rock salt AlN, fully relaxed cell / DFT-LDA / cell parameter a: 4.011 Å
wurtzite AlN with Mg on 16.7% of the cation sites and Hf on 16.7% of the cation sites, (0001) film at -1% biaxial strain, one quasi-random Al32Mg8Hf8N48 cell, single domain / DFT (PBEsol) (remark: the same calculation in r2SCAN+rVV10 missed its lab check) / clamped-film piezoelectric coefficient d$_{33}$,f along the film normal: 8.96 pm/V
C$_{96}$H$_{54}$ model of a-C:H at 36 at% H, one Ar atom, at the barrier top, within the 21-membered carbon ring at a single cell's bottleneck, centred 1.32 Å from the nearest atom of the undeformed glass, tightest contact 2.17 Å from Ar to H / r2SCAN+rVV10 (remark: the glass is a bond-switching model) / argon partial charge from Bader analysis: -0.02 e / maximum host-atom displacement: 1.02 Å / distortion energy of the glass matrix: 0.88 eV
the sublimation 2 WSF4(s) → W2F8S2(g), chain structure, space group Pca21, 8 formula units per primitive cell / PBE0-D4//rev-vdW-DF2 (remark: the same calculation in rev-vdW-DF2 missed its lab check on differences between like compounds) / sublimation energy at 0 K without ZPE: 110.9 kJ mol⁻¹ / enthalpy of sublimation at 298 K: 106.3 kJ mol⁻¹
cyclo[C(CH$_{2}$CH$_{3}$)CH$_{2}$CH$_{2}$CH$_{2}$CH]* + * → cyclo[C(CH$_{2}$CH$_{3}$)CH$_{2}$CH$_{2}$CHCH]* + H* over Ru(10-11) / RPBE//rev-vdW-DF2 (remark: not checked against measurements) / Δ$_{r}$E for separately adsorbed species: -0.47 eV
non-crystalline In-Zn oxide of metal composition In:Zn = 1:3, Zn atom (bonded to 4 O at 1.94 to 2.08 Å), defect-free quenched configuration #1 / LAK on r2SCAN geometries (remark: such values missed their lab check; a learned potential made the glass) / nuclear quadrupole coupling constant C_Q of ⁶⁷Zn: 30.6 MHz
hydrogenated amorphous silicon, with 10% H (modelled as H12Si108), reaction Si-Si + NH3 → Si-NH2 + H-Si of one molecule with one Si-Si bond, at one 2.49 Å bond picked for a low transition state, with the attacked Si bonded to 4 Si, and the leaving Si to 4 Si at angles of 82°, 111° and 132° to the bond / r2SCAN+rVV10 (remark: barely checked against measurements; a learned potential made the glass; some cells of the glass have a lower form; probably about 0.2 eV too low, to judge by coupled cluster on molecules; the highest of 2 saddles) / energy of the activated complex relative to the free gas and the bare glass: 0.55 eV
wurtzite-structure GaN containing 8.33 at.% zinc and 8.33 at.% titanium relative to total cations, unstressed, disorder represented by a single Ga$_{40}$Zn$_{4}$Ti$_{4}$N$_{48}$ quasirandom cell / r2SCAN+rVV10 / average Born effective charge of Ga perpendicular to the c axis: 2.69 e / average Born effective charge of Ga, ∥ c: 2.82 e / average Born effective charge of Zn perpendicular to the c axis: 1.89 e / average Born effective charge of Zn, ∥ c: 2.14 e / average Born effective charge of Ti perpendicular to the c axis: 3.47 e / average Born effective charge of Ti, ∥ c: 4.05 e
one Br atom replacing one Sc atom 4.8 Å under the Sc-terminated (010) face of ScSi, axes c < a < b, Br relaxes off the site / rev-vdW-DF2 (remark: run without spin, though it may be magnetic; metastable, as a structure with a displaced host atom lies lower) / z(Br) − z(top atoms of clean surface): -3.90 Å / displacement Δr of Br from its nominal lattice site: 0.92 Å / nearest Br–Si separation: 2.48 Å / nearest Br–Sc separation: 2.92 Å / Bader charge of the bromine atom: -0.75 e / maximum atomic displacement d$_{max}$ in the host: 0.66 Å
diamond-cubic germanium, palladium substitutional (PdGe) / r2SCAN with HSE06 band edges (remark: an unsure finite-size correction; such peaks were too low in GaN; this method missed its lab check on levels) / free-to-bound emission peak (radiative hole capture, initial q = -1): 0.35 eV
one Zr atom on defect-free freestanding single-layer 1H-MoTe$_{2}$, adatom at its binding site / r2SCAN+rVV10 / Zr Bader charge: 0.97 e / atomic moment of zirconium by Hirshfeld analysis: 1.98 μB / total spin moment M$_{tot}$: 4 μB / d$_{min}$(Zr–Te): 2.77 Å / d$_{min}$(Zr–Mo): 3.47 Å
dimolybdenum nitride (I4$_{1}$/amd), dissolved Ag, chemical potentials bounded by the elemental phases or spontaneous vacancy formation, competing compounds not considered / PBEsol on r2SCAN geometries (remark: the same calculation in r2SCAN missed its lab check; the host's order may not be its lowest; the perfect host can distort, which makes this less sure; may not be converged with the cell's size; this route is in doubt) / equilibrium activation energy Q for diffusion via Mo vacancies in the Mo-rich limit, measured from its lowest-energy site: 3.38 eV / N-rich equilibrium activation enthalpy of diffusion via V_Mo, with its most stable site as the zero of energy: 3.08 eV
Ni (Fm-3m), solute Au on the (111) surface, unreconstructed, with the A step (close-packed, with a square microfacet), on the vicinal (557) surface with terraces 12.0 Å wide, one Au per 7.3 Å of step / RPBE on rescaled PBEsol geometries (remark: not checked against measurements) / step binding energy (most stable step site vs. most stable terrace site, positive if the step is favored): 0.24 eV / change in step formation energy per unit length when Au moves from a terrace site to a step site: -31 meV/Å / log₁₀(θ$_{step}$/θ$_{terrace}$) for the most favorable step and terrace sites in the dilute Boltzmann limit at 25 °C: 4.0 / log₁₀(θ$_{step}$/θ$_{terrace}$) for the most favorable step and terrace sites in the dilute Boltzmann limit at 200 °C: 2.5 / log₁₀(θ$_{step}$/θ$_{terrace}$) for the most favorable step and terrace sites in the dilute Boltzmann limit at 400 °C: 1.8
polar orthorhombic ZrO$_{2}$ (space group Pca2₁), (111)-oriented film, ε = +2% (biaxial), monodomain, x1 along the long cell axis, x3 along P referenced to fluorite / DFT-LDA (remark: not checked against measurements) / piezoelectric stress coefficient e$_{33}$: -1.61 C/m2 / piezoelectric stress coefficient e$_{31}$: -1.77 C/m2 / piezoelectric stress coefficient e$_{32}$: -1.83 C/m2 / piezoelectric stress coefficient e$_{15}$: -0.29 C/m2 / piezoelectric stress coefficient e$_{24}$: 0.82 C/m2
gaseous Hf(MeCp)(NMe2)3 / PBE0-D3(BJ) / μ: 0.52 D / E(HOMO): -5.58 eV / calculated HOMO-LUMO separation: 5.32 eV / zero-point vibrational energy: 934.6 kJ mol⁻¹ / entropy at 298 K and standard pressure: 642 J/(mol K) / strongest IR band position (harmonic): 2959 cm⁻¹
third transition state in the aqueous cleavage of the Si-N bond of Si(NHSiH3)(NH2)2-NH2 (a cluster model of silicon nitride) by F⁻, 3 further explicit waters, etchant at 1 mol/L, associative path; at this point: Si-N breaks / B3LYP-D4/C-PCM / d(Si–N) for the bond to the leaving group: 2.708 Å / imag. freq. (abs. value): 88 cm⁻¹
the gas-phase reaction Hf(OEt)4 → HfH(OEt)3 + MeCHO / ωB97M(2)//ωB97M-V (remark: not checked against measurements; the saddle lies below the separated products) / one-step enthalpy of the transition state relative to the reactants at 298 K: 201.1 kJ mol⁻¹
O vacancy close to the o-Hf$_{0.5}$Zr$_{0.5}$O$_{2}$(100)/a-SiO$_{2}$ heterointerface, a-SiO$_{2}$ side, 5.8 Å from interface 2, site with 2 Si nearest neighbors / HISS (remark: one site in one model; shallow levels aren't counted) / thermodynamically stable charge state at E$_{F}$ = E$_{VBM}$ of orthorhombic Hf$_{0.5}$Zr$_{0.5}$O$_{2}$: 2 e / lowest-formation-energy charge state at the CBM of orthorhombic Hf$_{0.5}$Zr$_{0.5}$O$_{2}$: 0.00 e
a shorted capacitor of wurtzite Ga0.67Sc0.33N (0001) between Al(111) electrodes, 8 cation planes thick, ordered alloy with zigzag chains of the rarer cation, fcc Al strained to fit the film, single domain, planes counted from the interface that the polarization points away from / r2SCAN+rVV10 (remark: not checked against measurements; an electrode reconstructed; an interface reacted) / local cation–anion polar displacement normal to the interface at cation plane 1: 2.32 Å / local cation–anion polar displacement normal to the interface at cation plane 2: 0.59 Å / local cation–anion polar displacement normal to the interface at cation plane 3: 0.60 Å / local cation–anion polar displacement normal to the interface at cation plane 4: 0.59 Å / local cation–anion polar displacement normal to the interface at cation plane 5: 0.59 Å / local cation–anion polar displacement normal to the interface at cation plane 6: 0.59 Å
clean iridium (111) surface, ordered monolayer of the thiol C18H38S (R-SH → RS* + ½ H2, R = octadecyl), molecular coverage 4.49 nm⁻², 2 per periodic cell / optB88-vdW on rev-vdW-DF2 geometries (remark: not checked against measurements; a thicker slab probably binds a little more strongly) / energy of reaction per attached molecule starting from the unfunctionalised substrate and the gas (negative if downhill): -3.72 eV
theta-aluminum oxide (C2/m), complex of an aluminum vacancy and interstitial hydrogen ($\mathrm{V_{Al}}$–$\mathrm{H_{i}}$), ground-state configuration in each charge state / HSE06 hybrid DFT (remark: not checked against measurements) / Ω$_{rel}$ at q = 0: -0.5 Å3
gas-phase ion-pair formation e⁻ + GeH3Et → GeH2Et⁺ + H⁻ + e⁻ / r2SCAN-D4//ωB97X-D3(BJ) (remark: not checked against measurements) / minimum energy thermochemically required for the reaction at 0 K: 10.10 eV
layer of adsorbed NO on silicon-terminated TiSi$_{2}$ (111) with the C54 structure (Strukturbericht), cell cross-section 1.36 nm^2 / RPBE//rev-vdW-DF2 (remark: not checked against measurements) / mean adsorption energy (per adsorbate, negative for favorable adsorption) at a surface density of 0.7 nm⁻²: -1.69 eV / mean adsorption energy (per adsorbate, negative for favorable adsorption) at a surface density of 2.9 nm⁻²: -1.63 eV / mean adsorption energy (per adsorbate, negative for favorable adsorption) at a surface density of 4.4 nm⁻²: -1.58 eV
Zn$_{0.67}$Mg$_{0.33}$O in the wurtzite structure with 6.25% of its O atoms removed without charge compensation, unstressed, disorder represented by a single Zn$_{32}$Mg$_{16}$O$_{45}$ quasirandom cell / HSE06 hybrid DFT (remark: not checked against measurements) / static k value perpendicular to the c-axis at fixed strain: 8.15 / static dielectric constant along c at fixed strain: 9.25